Simulation summary

At the GGA-PBEsol level, NaCl-type barium monosulfide shows a unit cell dimension a of 6.331 angstrom, a mass per unit volume of 4.434 g cm⁻³, a mean NN distance of 3.166 angstrom, a shortest center-to-vertex distance in the Ba coordination polyhedron of 3.166 angstrom and a longest center-to-vertex distance in the Ba coordination polyhedron of 3.166 angstrom. In the lab, it shows a = 6.39 Å (rock salt) and a density of 4.3 g/cm³ (cubic, 293 K).